DFT results

B2GP-PLYP-D3(BJ)//ωB97X-D3(BJ) predicts that gaseous MnCp(CO)(SMe2) (name: carbonyl(cyclopentadienyl)(dimethyl sulfide)manganese) (remark: spin-contaminated) has an electronic spin-state splitting E<sub>quintet</sub> − E<sub>triplet</sub> of 0.41 eV.